c-In2O3, vacant In site (VIn), charge 0, spin 1/2, on the In site with 6 O at a mean 2.19 Å, about C2 symmetry, nucleus: In with 6 O at 2.13 to 2.47 Å, 2.47 Å from the atom with the most spin, mean of 2 alike by DD-PBE0 on HSE06 geometries → ¹¹⁵In nuclear quadrupole coupling constant 216 MHz, spin density integrated over the atom's Voronoi cell -0.001 electrons
GaInO4Zn (P2/m), Li-for-Zn substitution (LiZn), Ga and Zn ordered in rows, charge +1, spin 1, about C1 symmetry, nucleus: In with 6 O at 2.15 to 2.26 Å, 3.09 Å from the atom with the most spin by r²SCAN on HSE06 geometries → ¹¹⁵In nuclear quadrupole coupling constant 193 MHz, spin density integrated over the atom's Voronoi cell -0.003 electrons